Task: estimate the DFT-r2SCAN result for a (112̄0)-oriented surface of C₂Ta₃ [R3̄m] (6.2 Å film).
Answer: surface formation energy 3.70 J m-2

Task: estimate the DFT-HSE06 result for a (100)-oriented surface of Ag₂BaSe₂SiTe₂ [C2] (3.7 Å film).
Answer: average nearest-neighbor distance ⟨dNN⟩ 2.563 Å, height difference between the highest and lowest nuclei in the film 2.932 Å and closest atom–atom distance 2.307 Å

Task: estimate the DFT-r2SCAN result for a Ge-for-As substitution (Ge(As)) (8-fold site) in As₂CuYb [P4/nmm] (1 in 16).
Answer: density of states N(E) averaged over approximately EF ± 0.4 eV 2.149 states/eV per atom

Q: What does DFT-r2SCAN give for a (100)-oriented surface of GaI₄Na₃ [I4/mmm] (16.0 Å film)?
A: The calculated minimum direct band gap is 2.624 eV.

Task: estimate the DFT (LDA) result for Si substituting for Al in In2Al2P3As [Fmm2] (1 in 8).
Answer: calculated largest Eg near the Fermi energy 0.955 eV and calculated E_LUMO − E_HOMO 0.000 eV

Q: What does OFR2 give for an Y-for-Ba substitution (Y(Ba)) in Ba₂IrNbO₆ [Fm3̄m] (1 in 6)?
A: The calculated largest Eg near the Fermi energy is 1.009 eV and the calculated E_LUMO − E_HOMO is 0.000 eV.

Task: estimate the PET-OMat-S (machine-learned potential) result for CoFeNi₂Ru₃ [Amm2].
Answer: Debye temperature from elastic constants 480.4 K

Task: estimate the r2SCAN+D3(BJ) result for C₅HfNb₂Ta₂ [R3̄m].
Answer: density of states N(E) averaged over approximately EF ± 0.4 eV 0.278 states/eV per atom

Q: What does DFT-r2SCAN give for the (001) surface of Ta6WMo5 [Immm] (13.5 Å film)?
A: The workfunction is 4.67 eV.

Q: What does DFT-r2SCAN give for a Ga-for-Mn substitution (Ga(Mn)) (7-fold site) in manganese monoselenide (MnSe) [Pmm2] (1 in 12)?
A: The net spin magnetization integrated over the cell is 4 μB and the largest local magnetic moment (spin contribution) is 4.405 μB.

Q: What does DFT-PBEsol give for a (100)-oriented surface of tetragonal cesium strontium chloride (15.5 Å film)?
A: The surface formation energy is 0.24 J m-2.

Task: estimate the DFT-HSE06 result for a (100)-oriented surface of NbTa₂W₅ [I4/mmm] (6.8 Å film).
Answer: density of states N(E) averaged over approximately EF ± 0.2 eV 0.702 states/eV per atom

Q: What does SevenNet-0 (machine-learned potential) give for the (110) surface of Sc2ZrCo3 [P4/mmm] (8.8 Å film)?
A: The surface formation energy is 1.45 J m-2.

In experiments on ZrO2 (monoclinic, P21/c), the mean surface energy is 3.4 J/m² (surface enthalpy, anhydrous surface, averaged over facets, calorimetry on nanoparticles).
Q: What does rigid-ion Morse (force field) give for the (010) surface of ZrO2 [C2/m] (16.3 Å film)?
A: The surface formation energy is 2.39 J m-2.

Task: estimate the MN15 result for a Cl-for-N substitution (Cl(N)) in pyrite-type GeN₂ [Pa3̄] (6.25% Cl).
Answer: calculated largest Eg near the Fermi energy 4.745 eV and calculated E_LUMO − E_HOMO 4.745 eV

Q: What does DFT-PBEsol give for a (100)-oriented surface of Cl₂Cs₂F₄Pt [I4/mmm] (10.4 Å film)?
A: The surface formation energy is 0.14 J m-2.

Task: estimate the DFT-HSE06 result for Al₃As₂Ga₂N₃ [C2].
Answer: cell volume per atom 14.7 Å3/atom

Task: estimate the DFT-HSE06 result for a (010)-oriented surface of AuCa₃Pd₂ [Cmmm] (7.4 Å film).
Answer: density of states N(E) averaged over approximately EF ± 0.2 eV 0.377 states/eV per atom

Q: What does PBEsol+D3(BJ) give for Au₂GeO₃ [Cc] (remark: doubtful: it includes the strain energy of another functional's geometry)?
A: The ΔHf is -0.54 eV atom⁻¹.

Task: estimate the DFT-PBEsol result for a (0001)-oriented surface of Cu₂IrMg₄ [R3̄m] (7.0 Å film).
Answer: surface formation energy 0.93 J m-2

Task: estimate the DFT (LDA) result for a (001)-oriented surface of CuGe₂Hf₂ [C2/m] (8.6 Å film).
Answer: workfunction 4.14 eV

Task: estimate the DFT-r2SCAN result for alpha-sodium azide.
Answer: cell volume per atom 13.8 Å3/atom

Q: What does DFT-PBEsol give for a (100)-oriented surface of Ba₄GaO [Pmn2₁] (10.6 Å film)?
A: The workfunction is 1.93 eV.

Task: estimate the r2SCAN+rVV10 result for a sheet of At₂Sn [P6₃mc] (2 layers).
Answer: cleavage energy 0.24 J m-2